Calculated properties

Within rev-vdW-DF2, the transition state for H diffusion into Ru(10-10) (H areal density 1.4 × 10¹⁴ cm⁻², lowest-energy subsurface site no deeper than 2.15 Å ↔ lowest-energy site at 2.15–4.3 Å depth) is found to have a lower frequency of the two H modes orthogonal to the reaction coordinate in a rigid host of 1751 cm-1 and a higher of the two H vibrational frequencies perpendicular to the path (host atoms fixed) of 1793 cm-1.
Within rev-vdW-DF2, interstitially dissolved hydrogen just under the stepped (321) face of molybdenum (10.8 H/nm² adlayer (6 per cell), weakest-bound atom placed in its most stable position 2.15 to 4.3 Å beneath the surface, all others adsorbed) is found to have a lowest of the three H normal-mode frequencies in a rigid host of 1013 cm-1, a second lowest of the three H normal-mode frequencies in a rigid host of 1437 cm-1 and a largest of the three hydrogen vibration frequencies in the rigid-lattice approximation of 1496 cm-1.